{"formula": "amorphous Ge0.39Se0.27S0.22Sb0.12", "xc": "r2SCAN", "remark": "a learned potential made the glass", "static relative permittivity": 21.0}
{"formula": "amorphous indium tungsten oxide (W/(In+W) = 0.1)", "xc": "r2SCAN with HSE06's shift", "remark": "a learned potential made the glass", "calculated Eg (Tauc) [eV]": 2.65, "n(633 nm)": 2.124}